First-principles data

| compound | case | method | remark | result |
|---|---|---|---|---|
| bare (0001) surface of β-Si₃N₄ | band of the C-H stretch of CH3 bonded to two Si (the highest in wavenumber of 3 such; one mode per cell) at the reacting site after the step SiMe3(NMe2) → SiMe3* + NMe2*, simulation cell of 1.5 nm² | DFT (PBEsol) | such values missed their lab check in r2SCAN+rVV10; the product may have lower forms | harmonic vibrational wavenumber ν̃ 3081 cm⁻¹ |
| hydroxylated α-Al₂O₃(0001) slab bearing 15.3 bridging OH per square nanometer of surface | band of the Al-O stretch of OH bonded to two Al (mixed with the antisymmetric Si-C stretch of CH3 bonded to Si; 2 modes per cell) at the reacting site before the step O-H* + O-SiMe2(NMe2)* → (O)2SiMe2* + HNMe2 (earlier: SiMe2(NMe2)2 binds at O-H and loses NMe2 as HNMe2), simulation cell of 1.4 nm² | rev-vdW-DF2 | such values missed their lab check in r2SCAN+rVV10 | intensity-weighted average harmonic wavenumber 648 cm⁻¹ |